A H interstitial in InAl$_3$P$_4$ (P$\bar{4}$3m, #215) (chemically ordered alloy) was studied in HSE, where its distance from the H atom to its nearest neighbour, P (charge +1) equals 1.44 Å and its distance from the H atom to its nearest neighbour, Al (charge -1) equals 1.92 Å.